Calculated properties

r²SCAN+rVV10 predicts that Si(OEt)4 adsorbed on a free monolayer of MoS2 (coverage 0.72 per nm², intact) has a shortest nonbonded distance from adsorbate O to surface S of 3.22 Å.